Computed values

Task: estimate the SG4 result for the (010) surface of HfSnGe2O8 [Imm2] (9.9 Å film) (remark: doubtful: it includes the strain energy of another functional's geometry).
Answer: specific surface energy 1.03 J/m2

Q: What does PBEsol give for trigonal CO₂Zr₆ [P3̄1m]?
A: The calculated energy gap is 0.00 eV.

Q: What does r2SCAN give for Br_B in monoclinic BW [C2/c] (1 in every 14 substituted)?
A: The density of electronic states g(E) within roughly 0.4 eV on either side of the Fermi level is 0.354 states/eV per atom.

Q: What does r2SCAN give for monoclinic Cd₂HgSe₂Te [Cm]?
A: The me* is 0.04 mₑ.

Q: What does r²SCAN+rVV10 give for the (110) surface of TiNiCuAl [F-43m] (4.2 Å film)?
A: The density of electronic states g(E) within roughly 0.2 eV on either side of the Fermi level is 0.569 states/eV per atom.

Q: What does LDA give for the (101̄0) surface of trigonal Pt₂Sc₃ [P3̄m1] (15.7 Å thick film)?
A: The workfunction is 3.98 eV.

Task: estimate the r2SCAN result for Cu_Zn in tetragonal Co₃Sc₄Zn [P4/mmm] (1 in every 4 substituted).
Answer: unit-cell parameter a 3.172 Å, c-axis lattice parameter 12.89 Å, mean dopant–neighbour distance over the 14 closest atoms 3.016 Å and volume change per atom -0.579 %

Task: estimate the r2SCAN result for Cl_O (2-fold site) in tetragonal As₂HfMnO₈ [I4̄m2] (1 in every 24 substituted) (remark: not the ground state).
Answer: M_tot per cell 14 μ_B and max. atomic spin moment ms 4.415 μ_B